Within r²SCAN, P3S2Sc6Te (space group C2/m) is found to have a shortest Sc–P distance of 2.54 Å, a shortest Sc–S distance of 2.68 Å and a shortest Sc–Te distance of 2.86 Å. Within r2SCAN+rVV10, Ba2GeS4 (space group Pnma) is found to have an electron effective mass along b of 0.32 m_e, a m_e*[001] of 0.70 m_e and an electron m* (∥ a) of 4.2 m_e. MoNi4Pt3 (space group I4/mmm) was studied in r²SCAN, where its imaginary dielectric function ε_2 (interband only) at 3 eV equals 16 and its imaginary dielectric function ε_2 (interband only) at 5 eV equals 5.4. Within r2SCAN+rVV10, (NH4)2Si(NH3)S3·2NH3 (space group P-1) is found to have an E_f of -0.47 eV/atom. Na5O5Ta (space group C2/c) was studied in r²SCAN, where its shortest Ta–O distance equals 1.89 Å and its shortest Na–O distance equals 2.27 Å. Within r2SCAN+rVV10, CeS7Sr3 (space group Imm2) is found to have an average Sr Bader charge of 1.54 e, an average Ce Bader charge of 1.95 e and an average S Bader charge of -0.94 e. Within r²SCAN, B2 RhZr is found to have a shear modulus of elasticity of 21.9 GPa, a Young's modulus (Y) of 63.1 GPa, a ν of 0.44, a ρ of 9.13 g/cm3, a hydrostatic bulk modulus of 175 GPa and a universal anisotropic index of 3.9. Within r²SCAN, CoRhTa (space group P6_3/mmc) (remark: metallic, and in good metals electrons carry most of the heat) is found to have a bulk modulus divided by modulus of rigidity of 2.44, a longitudinal speed of sound of 5.30 km s⁻¹, a speed of sound (transverse waves) of 2.73 km s⁻¹, an average elastic wave velocity v_m of 3.05 km s⁻¹, a characteristic Debye temperature Θ of 379 K and a lower limit of lattice thermal conductivity of 1.0 W/(m·K). Al2B8Ba4Br3NaO18 (space group P4_2nm) was studied in r²SCAN, where its E_f equals -2.86 eV/atom. Within r²SCAN, IrNiTa (space group C2/m) is found to have a mean interband ε″ (800–2500 nm) of 42. Within r²SCAN, AuGaZr4 (space group P4/mcc) is found to have a small-sphere absorption in water over the 400–700 nm range of 19 μm²/μm³ and a small-sphere absorption in water over the 700–1350 nm range of 5.7 μm²/μm³. Within r2SCAN shifted to the HSE06 gap, Pd2Sn2TiZr (space group Pm) is found to have a n_∞ of 4.45, a high-frequency dielectric constant ε_∞ of 19.8, a n(589 nm) of 5.01, a long-wavelength refractive-index anisotropy of 0.015, a double refraction for 589 nm light of 0.168 and a direct optical absorption onset E_onset at 1 μm⁻¹ of 1.35 eV. Within r2SCAN shifted to the HSE06 gap, NdCuS2 (space group P21/c) is found to have a refractive index for 589 nm light polarised at an angle of 3° to the a-axis of 3.02, an index of refraction at 589 nm almost perpendicular to the ab-plane of 3.24 and a refractive index along the b axis at 589 nm of 3.24. Within r2SCAN+rVV10, BaRh2Sb (space group R-3m) is found to have a perceptual lightness L* of 73, a redness (a*) of 4, a yellowness (b*) of 1 and a chroma in the CIE L*a*b* colour space of 4. Within r²SCAN, SbTa2Ti (space group P4_2/mmc) is found to have a mean atomic volume of 18.1 Å³ per atom. LaMgPdSn2 (space group I-4m2) was studied in r²SCAN, where its abs(C_Q) for Mg equals 2.28 MHz, its highest Mg NQR frequency equals 0.684 MHz, its principal component of the electric field gradient at the palladium site equals -1.44 ×10²¹ V/m², its palladium electric field gradient (EFG) asymmetry parameter equals 0.00, its abs(C_Q) for Pd equals 23.0 MHz and its highest Pd NQR frequency equals 6.90 MHz.